Calculated properties

When ZrO2 (polar orthorhombic Pca2₁) doped with Sc on 12.5% of the cation sublattice and charge-balanced by vacancies on 3.12% of O sites (coherent with the (001) plane of the polar phase at -2% biaxial strain, in its own most stable orientation, one SQS supercell (Zr28Sc4O62)) is calculated with HSE06 on r2SCAN+rVV10 geometries (remark: not checked against measurements), the theoretical Eg (counting any defect levels) is 5.18 eV.
We ran r2SCAN+rVV10 on one triplet O2 molecule in amorphous SiOₓ with x = 1.75 (modelled as Si40O70) (at one cell's bottleneck, in a ring of 7 Si and 6 O atoms, centred 2.34 Å from the nearest atom of the undisturbed glass, closest contact O to O 2.63 Å) (remark: not checked against measurements; the glass is a bond-switching model; the search can miss sites where the gas takes an electron or reacts) and found that its permeation activation energy EP (maximum along the most favorable pathway through the glass, measured from the free gas) is 0.20 eV, its migration energy Em (deepest site to the peak of the lowest-barrier path across the glass) is 0.51 eV and its ZPVE contribution to the permeation energy barrier is 0.04 eV.
When an O atom (neighbours Ga at 1.80 Å (which has 4 O), Zn at 1.95 Å (4 O), Zn at 1.98 Å (4 O); 3.4 Å from the defect) at an O vacancy (charge 0; the missing O was bonded to 2 Ga and 1 Zn; nearest metals Ga at 1.5 Å, Ga at 1.7 Å, Zn at 2.5 Å, Ga at 3.5 Å and Ga at 3.8 Å) in amorphous gallium-zinc oxide (1:1 Ga:Zn) (broadening = 1 eV, energy calibrated to expt. ZnO peak) is calculated with r2SCAN with a full core hole (remark: not checked against measurements; a learned potential made the glass), the O K-edge σ_abs at peak 1 of 4 is 1.00 Mb, the σ_peak (O K-edge, 2nd of 4 peaks) is 0.76 Mb, the photoabsorption cross-section σ at the 3rd of 4 O K-edge peaks is 0.76 Mb and the peak absorption cross section σ_peak at the oxygen K edge (4th peak out of 4) is 0.49 Mb.
When an O atom (bonded to 3 Zr at 2.10 to 2.17 Å; 3.0 Å into the amorphous ZrO2 from the electrode's outer plane) in a stack of Pt(111)/a-ZrO2/Pt(111) is calculated with PBEsol ΔSCF on r2SCAN geometries (remark: atoms' shifts narrowly missed their lab check; one small model of the interface; the shift's zero is unsure by a few tenths of an eV), the core-level shift (CLS) of O 1s from its mean binding energy in amorphous ZrO2 between 3 and 5.5 Å from the metal is 0.25 eV, the O 1s ΔBE (initial state only, vs. the a-ZrO2 average taken 3–5.5 Å from the metal) is 0.23 eV and the electronic relaxation contribution to the O 1s BE shift vs. the average over oxygen atoms 3 to 5.5 Å from the metal in amorphous ZrO2 is 0.02 eV.
We ran HSE06 ΔSCF on r2SCAN+rVV10 geometries on a Cl atom (bonded to Si, and to Zr of the surface) of intact adsorbed SiH2Cl2 on ZrO2(-111) (monoclinic, clean surface) (surface concentration Γ = 0.75 nm⁻²) (remark: not checked against measurements; at best metastable, as a reacted form is lower) and found that its Cl 2p3/2 core-electron binding energy shift (ΔCEBE) relative to Cl bound to Si in an isolated SiH2Cl2 molecule is -1.99 eV.
We ran r2SCAN with semicore states on an O atom (bonded to 4 In at 2.12 to 2.26 Å) in amorphous InGaZnO_x (In/Ga/Zn molar ratio 4/1/1) (sample 5, generated by quenching, no defect introduced) (remark: such values missed their lab check; a learned potential made the glass) and found that its ¹⁷O quadrupole coupling C_Q (eQV_zz/h) is 2.33 MHz.
We ran G0W0@ωB97X-D3(BJ)//ωB97X-D3(BJ) on gaseous Ru(CO)3(NMe3) (name: tricarbonyl(trimethylamine)ruthenium) (remark: not checked against measurements) and found that its binding energy of occupied level 7, counted from the highest, with levels of like energy grouped is 14.2 eV, its binding energy of occupied level 8, counted from the highest, with levels of like energy grouped is 14.5 eV, its binding energy of occupied level 9, counted from the highest, with levels of like energy grouped is 14.9 eV, its binding energy of occupied level 10, counted from the highest, with levels of like energy grouped is 14.9 eV, its binding energy of occupied level 11, counted from the highest, with levels of like energy grouped is 15.2 eV and its binding energy of occupied level 12, counted from the highest, with levels of like energy grouped is 17.0 eV.
When a Ge atom (bonded to 4 N) of intact adsorbed Ge(NMe2)4 on bare Cu(111) slab (surface concentration Γ = 1.14 nm⁻²) is calculated with r2SCAN ΔSCF on r2SCAN+rVV10 geometries (remark: not checked against measurements; a 3p hole stands in for the 3d one), the initial-state part of the Ge 3d5/2 shift (relative to Ge bonded to 4 N in gaseous Ge(NMe2)4, after adding the adsorbate-free surface's work function) is 2.36 eV.
When Ce on Al's site in InAl3P4 (P-43m) (an ordered alloy, with the pure elements as reservoirs) is calculated with rev-vdW-DF2 with HSE06 band edges (remark: not checked against measurements), the formation energy (EF = Eg/2) is 1.03 eV and the most stable charge state with the Fermi level at midgap is 0.00 e.
When the S-Y pair (S_{O}–Y_{Hf}) in monoclinic HfO2 (P21/c) (charge +3, at a 3-fold site of O, C1 symmetry, atom: the defect's S, with 3 O, 3 Hf and 1 Y as neighbours) is calculated with PBEsol at r2SCAN's lattice (remark: the structure may be metastable in r2SCAN; may depend on the cell's size and k-points), the Einstein wavenumber ν̃_E in the stiffest direction with the remaining atoms held fixed is 480 1/cm.
When a C atom (bonded to 2 H, C and Zn, and to Al of the surface) of intact adsorbed ZnEt2 on clean a-Al2O3 slab (surface concentration Γ = 0.90 nm⁻²) is calculated with PBEsol ΔSCF on r2SCAN+rVV10 geometries (remark: its lab check passed, but had no case like this; one small patch, and a learned potential made the glass; at best metastable, as a reacted form is lower; a bond of the surface opens), the C 1s core ionization energy (relative to the vacuum level of the surface with no adsorbate, calibrated using one experimental peak) is 289.85 eV.
We ran DFT-HSE06 on N on As's site with added H near the interface of Al2O3 on As-terminated In0.5Ga0.5As(001) (3.8 Å inside the In0.5Ga0.5As from interface 1, where its top As-terminated (001) surface meets Al2O3) (remark: one site in one model; this method missed its lab check) and found that its isotropic Ga-69 hyperfine coupling constant of the atom with the largest spin density, charge state 0 is 2094.3 MHz.
When the reaction La-O + H2 → La-H + H-O of one molecule with one La-O bond in La2O3 in the amorphous state (post-reaction configuration for one typical 2.41 Å bond, original first shell of the attacked La: 7 O, of the leaving O: 3 La at 104° and 122° to the bond) is calculated with r2SCAN+rVV10 (remark: a learned potential made the glass; other bonds change too; the attacked bond doesn't fully break; the product is barely a minimum), the distance between the attacked La and the leaving O is 2.69 Å, the d(La–H) between the attacked atom and the attacking atom from the molecule is 2.65 Å, the distance between the attacking H of the molecule and the transferred H is 1.18 Å and the leaving O–transferred H separation is 1.08 Å.
When one adsorbed molybdenum atom at a step with a triangular microfacet (B type) on the (0001) surface of rhenium is calculated with transition-state theory on r2SCAN+rVV10 (remark: this method missed its lab check on barriers), the periphery-diffusion hopping rate per path along the foot of the step at 25 °C is 1.7e+07 s⁻¹, the periphery-diffusion hopping rate per path along the foot of the step at 100 °C is 1.8e+08 s⁻¹, the periphery-diffusion hopping rate per path along the foot of the step at 250 °C is 2.6e+09 s⁻¹ and the periphery-diffusion hopping rate per path along the foot of the step at 400 °C is 1.2e+10 s⁻¹.
We ran transition-state theory on RPBE with PBEsol's prefactor on a single Pd adatom at an A step (with a square microfacet) of Ti(0001) (remark: the same calculation in r2SCAN+rVV10 missed its lab check on barriers) and found that its step-down hop rate per path at 25 °C is 1.1e-05 s⁻¹, its step-down hop rate per path at 100 °C is 0.032 s⁻¹, its step-down hop rate per path at 250 °C is 290 s⁻¹ and its step-down hop rate per path at 400 °C is 45000 s⁻¹.
When [MoO(SO4)(OH)(H2O)3](aq) (distorted octahedral, doublet, ligand bound by 1 sulfuryl O; ligand, in any protonation state: sulfate) is calculated with B3LYP-D4/C-PCM with no outer waters, the d(O–H) of the most positively charged hydrogen is 0.974 Å, the zero-point energy (ZPE) is 287.9 kJ mol⁻¹ and the molybdenum coordination number (CN) is 6.
We ran HSE06 on r2SCAN geometries on an O atom (bonded to 4 Zn; 3.36 Å from the defect) at interstitial H (charge -1; as a hydroxyl; nearest metals Zn at 2.5 Å, In at 2.7 Å, Zn at 2.7 Å, Zn at 2.8 Å and In at 3.1 Å) in amorphous InGaZnO_x (In/Ga/Zn molar ratio 2/1/3) (remark: such values missed their lab check; a learned potential made the glass; metals trap two of the electrons, and in HSE06 such forms are almost never as stable as charge +1; includes a lasting rearrangement of the glass) and found that its ¹⁷O quadrupole coupling C_Q (eQV_zz/h) is 1.44 MHz.
When rutile TiO2 with 3 Ti replaced by Sb and 1 by Li in a supercell of 16 formula units (lowest-energy config. found, stress σ = 0, s.g. C2) is calculated with r2SCAN+rVV10 (remark: not checked against measurements; the rutile cell can't hold a distortion that may lower it), the Δr_max(O) from the ideal site is 0.11 Å.
When the band of the Hf-O stretch of O bonded to Ga and Hf (mixed with the Ga-O stretch of O bonded to Ga and Hf; one mode per cell) at the reacting site after the step O-H* + HfCl4 → O-HfCl3* + HCl on amorphous InGaZnO4 with 6.9 OH per nm² (1.2 nm² cell) is calculated with r2SCAN+rVV10 (remark: not checked against measurements; one small patch, and a learned potential made the glass; the product may have lower forms), the IR band intensity per simulation cell (electric field along the surface normal) is 55 km/mol.
When F on O's site in amorphous In-Ga-Zn oxide (In:Ga:Zn = 2:3:1) (at an O site originally bonded to Ga at 1.88 Å, Ga at 2.02 Å, Zn at 2.12 Å, In at 2.22 Å) is calculated with DFT-HSE06 (remark: a learned potential made the glass; not checked against measurements; one site in one model; one of its charges may have a lower form; includes a lasting rearrangement of the glass), the transition level ε(+/-) measured down from the CBM is -1.04 eV.
We ran r2SCAN ΔSCF on r2SCAN+rVV10 geometries on a surface Ta atom (bonded to H and 3 N, and to O of the adsorbate; level with the adsorbate-free surface's top heavy atom) beside reacted hexafluoroacetylacetone (enol) (split into C5HF6O2 (on Ta) and H (on Ta)) on bare θ-TaN(0001), ending in Ta (surface concentration Γ = 1.12 nm⁻²) (remark: its lab check passed, but had no case like this; the surface is metastable, as it has a lower form; other products may be lower) and found that its Ta 4f7/2 chemical shift referenced to the substrate's own Ta 4f7/2 line is -0.39 eV, its initial-state contribution to the Ta 4f7/2 core-level shift relative to the substrate peak is 0.04 eV and its final-state (screening) contribution to the Ta 4f7/2 binding energy shift from the substrate line is -0.43 eV.
We ran r2SCAN+rVV10 on the etch step *SnF2 + HCl(g) → *SnF2-Cl + H (on 1 O) (HCl splitting its H-Cl bond) on fluorinated rutile SnO2(110) (4.7 nm⁻² terminal F, 4.7 nm⁻² bridging F) (r(Sn–O) 2.02, 2.02, 2.03 and 2.03 Å, r(Sn–F) 2.08 and 2.08 Å in the initial state, 1.29 nm² cell) (remark: not checked against measurements; may be too low, as electrons may enter the slab's coarsely sampled conduction band; sensitive to the slab's thickness) and found that its E_act (adsorbed reactants → TS) is 1.32 eV and its overall activation energy (maximum energy increase from any state to any subsequent state) is 1.32 eV.
When the reaction N(surface) + 3/2 F2(g) → 3 F(surface) + 1/2 N2(g) on NbN(100), starting from the clean surface, with 5.2 N per nm² each exchanged for 3 F (0.78 nm² slab cell) is calculated with rev-vdW-DF2//r2SCAN+rVV10 (remark: not checked against measurements; a rebuilt layer, which a real surface needn't reach; the slab may be too thin), the mean energy change of the reaction on going from zero to this coverage is -9.92 eV.
We ran transition-state theory with Eckart tunneling on r2SCAN-D4//ωB97X-D3(BJ) on the reaction of Ti(OH)2I2 with H2O to form Ti(OH)3I and HI in the gas phase (remark: the same calculation in ωB97M-V missed its lab check on rates) and found that its log10 of the high-pressure-limit rate constant (cm³ molecule⁻¹ s⁻¹) at 100 °C is -14.6, its log10 of the high-pressure-limit rate constant (cm³ molecule⁻¹ s⁻¹) at 200 °C is -14.4, its log10 of the high-pressure-limit rate constant (cm³ molecule⁻¹ s⁻¹) at 300 °C is -14.2 and its log10 of the high-pressure-limit rate constant (cm³ molecule⁻¹ s⁻¹) at 400 °C is -14.0.
When O_i point defect near the interface of a-Al2O3 on a-InGaZn4O7 (0.1 Å inside a-Al2O3 from interface 1, coordinated by 2 O (q = +2) or by 2 Al and 3 Zn (q = -2)) is calculated with DFT-r2SCAN (remark: one site in one model; includes a wider rearrangement of the stack; the defect moves or rebonds away from this site; not converged with the cell's size; the same calculation in HSE06 missed its lab check), the defect effective U parameter centered on charge state -1 is 0.64 eV.
We ran r2SCAN on HSE06 geometries on the Ti-Zn pair (Ti_{Al}–Zn_{Al}) in wurtzite AlN (+1 charge state, S = 1/2, symmetry close to Cs) and found that its combined contribution of all aluminum atoms to the net spin magnetisation is 0.00 electrons, its combined contribution of all nitrogen atoms to the net spin magnetisation is 0.94 electrons, its combined contribution of all titanium atoms to the net spin magnetisation is 0.00 electrons and its combined contribution of all zinc atoms to the net spin magnetisation is 0.06 electrons.
We ran DD-RSH-CAM on Ag replacing Zn (Ag_{Zn}) in MgZnSe2 (P-4m2) (ordered alloy) (remark: less sure for a partly filled d or f shell; a lower state may be missing; this method missed its lab check) and found that its transition level ε(0/-) measured from the VBM is 0.98 eV and its transition level ε(0/-) measured down from the CBM is 2.77 eV.
We ran r2SCAN with semicore states on the 36 In atoms in amorphous InGaZnO_x (In/Ga/Zn molar ratio 3/2/1) (sample 7, generated by quenching, no defect introduced) (remark: such values missed their lab check, which had only other elements; a learned potential made the glass) and found that its mean absolute ¹¹⁵In NQCC (C_Q) over all In nuclei is 214 MHz, its average absolute ¹¹⁵In NQCC (C_Q) across the 13 sites bonded to 5 O atoms is 280 MHz and its average absolute ¹¹⁵In NQCC (C_Q) across the 22 sites bonded to 6 O atoms is 177 MHz.
When the Si-O pair (Si_{C}–O_{i}) in 4H-SiC (P63mc) (4H polytype, charge +1, spin 1/2, on the quasi-cubic site of C, about C1 symmetry, nucleus: O with 3 Si at 1.63 to 1.96 Å, part of the defect, 1.63 Å from the atom with the most spin) is calculated with r2SCAN on HSE06 geometries (remark: this charge is never the stable one; in a test radical the isotropic part was over 25% off the all-electron value), the ¹⁷O isotropic hyperfine coupling constant is -81.0 MHz and the electron–nuclear dipolar coupling constant T for ¹⁷O (A∥ = A_iso + 2T) is -12.1 MHz.
We ran rev-vdW-DF2 on Al(CH3)Cl2(a) → Al(CH3)Cl(a) + Cl(a) on RuAl(110)-Al/Ru (remark: this method puts whole depositions too far uphill) and found that its reaction energy E_rxn, non-interacting separate adsorbates is -0.02 eV.
We ran binary-encounter-Bethe (BEB) theory on G0W0 levels//ωB97X-D3(BJ) on gaseous SiCpMe3 (name: (cyclopentadienyl)trimethylsilane) (remark: not checked against measurements) and found that its total ionisation cross section σ_ion for 70 eV electrons is 25.7 Å², its total ionisation cross section σ_ion for 100 eV electrons is 24.6 Å², its total ionisation cross section σ_ion for 200 eV electrons is 19.1 Å², its total ionisation cross section σ_ion for 500 eV electrons is 11.0 Å² and its total ionisation cross section σ_ion for 1000 eV electrons is 6.60 Å².
We ran HSE06-D3(BJ)//r2SCAN+rVV10 on the etch step (*NH)(*O)SiF2 + HF(g) + H2O(g) → (*O)SiF3···*NH2 + H2O(g) (HF adding across the Si-N back bond, with H2O as the proton's relay; once the site has reacted with 1 HF) on amorphous Si2N2O with NH2, OH and NH surface densities of 1.7, 3.4 and 3.4 nm⁻², respectively (on the Si atom with Si–F (1.58, 1.60 Å), Si–O (1.62 Å) and Si–N (1.68 Å) bonds in the starting structure, 1.18 nm² per cell) (remark: not checked against measurements; one patch of a glass that a learned potential made; one site of one small amorphous model; the surface is metastable, as it has a lower form) and found that its energy of co-adsorption of both molecules prior to reaction (exothermic negative) is -1.58 eV.